crystal, space group, case, functional, remark, result
ZnInNO, Pmc21, -, DFT-r2SCAN, -, calculated lowest direct bandgap 0.217 eV
intermetallic Sr₂PtAl, R3m, -, DFT-HSE06, -, E_f -0.70 eV atom⁻¹
TaTiN₂ (tantalum titanium nitride), Pmma, -, mBEEF, doubtful: it includes the strain energy of another functional's geometry, E_f -1.20 eV atom⁻¹
Rb₃TlCl₄ (rubidium thallium chloride), I4/mmm, -1.5% (100) biaxial strain, rev-vdW-DF2, -, calculated E_g 3.69 eV